r2SCAN with HSE06 band edges + a polaron self-interaction correction predicts that Zr-site Li in HfZrO₄ (hafnium zirconate) (space group Cmmm, No. 65) has an E_ZPL (electron capture, initial charge -2) of 4.10 eV, a lattice relaxation energy for electron capture by the -2 charge state of 1.55 eV, a mean phonon energy of the q → q − 1 electron-capture transition with q = -2 of 54 meV, a lower bound on the Huang–Rhys factor S for electron capture in charge state -2 of 28.8, a classical ΔE_b for nonradiative electron capture at charge -2 of 1.05 eV and a free-to-bound emission linewidth at 300 K (electron capture in charge state -2) of 0.77 eV. PBEsol ΔSCF on r2SCAN geometries predicts that the N-N pair (Nᵢ–Nᵢ) in 4H-carborundum (4H polytype, charge -2, on the C site with 4 Si at 1.88 to 1.90 Å, atom: N with 1 C at 1.44 Å and 3 Si at 1.81 to 1.85 Å, part of the defect) (remark: such values missed their lab check) has a N 1s core-level shift with respect to N_C in the +1 charge state of -3.97 eV. r2SCAN+rVV10 predicts that fluorinated MgO(111) with a bridging-F density of 13.1 nm⁻² and a HF coverage of 4.4 nm⁻² (0.92 nm² cell) (remark: a rebuilt layer, which a real surface needn't reach) has a mean net atomic charge (Bader) of added H with 1 O neighbours of 0.59 e and a r(H-O), average bond length for added H atoms bonded to 1 O of 0.962 Å. RPBE//rev-vdW-DF2 gives MoCl₅* + Si* → MoCl₄* + SiCl* on tetragonal MoSi₂(110) with mixed Mo/Si termination an activation energy relative to the separately adsorbed reactants of 0.63 eV.